Computed values

We ran DFT (PBEsol) on ordered In0.8Ga0.2N (#82) and found that its lowest optical phonon at the zone centre (negative if imaginary) is 121.0 cm⁻¹.
We ran PET-MAD-S 1.6 (machine-learned potential) on Ca6ZrSe8 (Fm-3m) (-2.25% biaxial strain in the (001) plane, other dimensions held) and found that its lowest optical phonon at the zone centre (negative if imaginary) is 59.59 cm⁻¹.
When AlHf4Ru (#97) is calculated with hybrid DFT (HSE06), the lowest optical phonon at the zone centre (negative if imaginary) is -71.42 cm⁻¹.
We ran DFT (r2SCAN) on CrHf4 (#87) and found that its lowest optical phonon at the zone centre (negative if imaginary) is 36.24 cm⁻¹.